At the r2SCAN on HSE06 geometries level, Ag on Zn's site next to Mg on Zn's site in wurtzite ZnO (P63mc) (charge +1, spin 1, about C1 symmetry) shows a total spin-up minus spin-down population of the Ag atoms of 0.54 electrons, a total spin-up minus spin-down population of the Mg atoms of 0.00 electrons, a total spin-up minus spin-down population of the O atoms of 1.33 electrons and a total spin-up minus spin-down population of the Zn atoms of 0.14 electrons.
At the DD-PBE0 on HSE06 geometries level, Ag_Si in beta-silicon nitride (charge -1, spin 1, about Cs symmetry) shows a total spin-up minus spin-down population of the Ag atoms of 0.64 electrons, a total spin-up minus spin-down population of the N atoms of 1.31 electrons and a total spin-up minus spin-down population of the Si atoms of 0.06 electrons.